Calculated properties

Compound, Space group, System, Method, Remark, Result
zircon-type HfSiO4, -, "Si_Hf-B_Si complex, charge -2, spin 1/2, about Cs symmetry, nucleus: O with 1 Si at 1.63 Å and 2 Hf at 2.08 to 2.34 Å, 4.71 Å from the atom with the most spin", r2SCAN on HSE06 geometries, -, quadrupole coupling eQVzz/h of ¹⁷O -2.71 MHz; net spin on the atom (in its Voronoi cell) 0.007 electrons
the reaction Rh(CO)2* → Rh(CO)* + CO* on Rh(100), -, -, harmonic transition-state theory on optB88-vdW//rev-vdW-DF2, the same calculation in rev-vdW-DF2 missed its lab check on barriers; an earlier saddle may be higher, "log10 of the forward rate constant in s⁻¹ (200 °C) 9.9; log10 of the forward rate constant in s⁻¹ (300 °C) 10.2; log10 of the forward rate constant in s⁻¹ (400 °C) 10.5; log10 of the backward rate constant in s⁻¹ (300 °C, per site at unit coverages) 11.8"
the second intermediate in the aqueous cleavage of the Si-N bond of SiF3-NHSiH3 (a cluster model of silicon nitride) by HF, -, "2 further explicit waters, etchant at 1 mol/L, associative path; at this point: adduct", B3LYP-D4/C-PCM, -, Si-N distance (bond to the leaving group) 1.923 Å
A-type La2O3, -, "Al_La-Al_La complex, charge +1, spin 1/2, about C1 symmetry, nucleus: Al with 4 O at 1.77 to 1.86 Å and 1 Al at 2.65 Å, part of the defect, 5.96 Å from the atom with the most spin", DD-PBE0 on HSE06 geometries, -, quadrupole coupling eQVzz/h of ²⁷Al 12.1 MHz; net spin on the atom (in its Voronoi cell) 0.000 electrons
"O dangling bond, one Si back-bond, near the SiO2/Si(110) interface", -, "5.7 Å into the amorphous SiO2 from interface 1, total charge 0, reaction: O-H → bare O + H on a nearby anion", HISS + transition-state theory with a kT/h prefactor, one path at one site in one model; not checked against measurements, log10 of the zero-point-corrected forward rate per second (at 125 °C) -20.4; log10 of the zero-point-corrected forward rate per second (at 400 °C) -6.5
"silicon (001) (clean, 2x1 reconstruction)", -, "band of the Si-O stretch of OH bonded to Si (mixed with the motion of the slab's own bonds; bend of OH bonded to Si; one mode per cell) at the reacting site after the step H2O(g) → OH* + H* (at the two atoms of one dimer (bare Si and bare Ge)), 2.4 nm² supercell", rev-vdW-DF2, the product may have lower forms, mean length of the stretching bonds 1.673 Å
unpassivated Pd(111) surface, -, "reaction H2 → H* + H* (dissociative adsorption), surface cell area 1.05 nm²", rev-vdW-DF2//r2SCAN+rVV10, r2SCAN+rVV10 missed its lab check on barriers; its electronic state is in doubt, activation barrier (from the adsorbed state) 0.03 eV; transition-state energy (relative to the separated reactants) -0.20 eV; reverse barrier 0.86 eV; overall barrier (largest rise from any state to a later one) 0.03 eV
wurtzite AlN, P63mc, "O on N's site next to Sc on Al's site, charge -1, atom: Sc with 3 N at 2.06 to 2.21 Å and 1 O at 2.08 Å, part of the defect", PBEsol ΔSCF on r2SCAN geometries, "such values missed their lab check, which had only other elements", core-level Sc 2p binding-energy shift (relative to Sc on Al's site at charge 0) -1.32 eV
VN, Fm-3m, "in tension along [110], other stresses relaxed", r2SCAN, "in r2SCAN the structure is unstable, or nearly so, even before it's strained", "transverse strain (along [001], at 15% tensile strain) -3.1 %; transverse strain (along [001], at 17.5% tensile strain) -3.6 %; transverse strain (along [001], at 20% tensile strain) -4.1 %; transverse strain (along [001], at 22.5% tensile strain) -4.6 %; transverse strain (along [001], at 25% tensile strain) -5.1 %; transverse strain (along [001], at 27.5% tensile strain) -5.6 %"
InGaZnO4 with an amorphous structure, -, "O atom (bonded to 2 In, 1 Ga and 1 Zn; 3.43 Å from the defect) at an O vacancy with one H 4.0 Å away (charge -1; as H on metal; the missing O was bonded to 1 In, 1 Ga and 1 Zn; the metals nearest to the vacant site are Ga at 1.4 Å, In at 1.7 Å, Zn at 2.2 Å, Zn at 3.3 Å and In at 3.5 Å)", HSE06 on r2SCAN geometries, "such values missed their lab check; a learned potential made the glass; metals trap two of the electrons, and in HSE06 such forms are almost never as stable as charge +1", quadrupole coupling C_Q of ¹⁷O 3.78 MHz
"4H-SiC(000-1) with one H on each top C atom, after adsorbing 2.0 O per nm²", -, "reaction H2O(g) → O(surface) + H2(g), surface unit cell of 0.98 nm²", rev-vdW-DF2//r2SCAN+rVV10, "r2SCAN+rVV10 missed its lab check on metals; a rebuilt layer, which a real surface needn't reach; on the hexagonally stacked one of this polytype's two terraces", mean reaction energy (from zero up to this coverage) 0.31 eV
extra Mo atom in ordinary-density amorphous SiO2 built by bond switching, -, "q = 0, mean over supercells", r2SCAN, not checked against measurements; the glass is a bond-switching model, barrier to migrate 10 Å from its lowest site 2.13 eV
cubic Ir, Fm-3m, "(111) cleavage through a layer of substitutional Te on Ir sites, Te in the uncleaved crystal, Te areal density 3.91 nm⁻², i.e. 1 per 4 primitive 2D cells, uncharged cell, interlayer spacing 2.22 Å at the cut", r2SCAN, -, Bader charge of Te 0.86 e; shortest Te-Ir distance 2.718 Å; expansion normal to the sheet 0.16 Å
α-cristobalite SiO2(101) with 4.9 single silanols per nm², -, "band of the Si-O stretch of O bonded to La and Si (the higher in wavenumber of 2 such; one mode per cell) at the reacting site after the step La-O-H* + Hf(NMe2)4 → La-O-Hf(NMe2)3* + HNMe2 (earlier: LaCp3 binds at O-H and loses Cp as CpH, then H2O replaces the grafted group's Cp with OH, releasing CpH (twice)), 1.6 nm² cell", PBEsol, "another conformer than in r2SCAN+rVV10; other bonds also changed, which the equation doesn't show; the product may have lower forms", mean length of the stretching bonds 1.597 Å
α-Al2O3, R-3c, "Hf on Al's site next to Hf on Al's site, charge 0, spin 1, about Ci symmetry, nucleus: O with 2 Al at 1.77 to 1.86 Å and 2 Hf at 2.07 to 2.11 Å, 2.07 Å from the atom with the most spin, mean of 2 alike", PBEsol on HSE06 geometries, "the ground state is unsure; the sign means little, as η is near 1", quadrupole coupling eQVzz/h of ¹⁷O -1.73 MHz
monoclinic HfO2, -, "V_Hf-W_Hf complex, charge -3, spin 1/2, about C1 symmetry, nucleus: Hf with 7 O at 1.92 to 2.32 Å, 3.98 Å from the atom with the most spin", HSE06, hardly checked against measurements for such a metal; the isotropic part lacks core polarization, principal ¹⁷⁷Hf hyperfine value (smallest in size) 4.28 MHz; principal ¹⁷⁷Hf hyperfine value (middle in size) 4.29 MHz; principal ¹⁷⁷Hf hyperfine value (largest in size) 5.33 MHz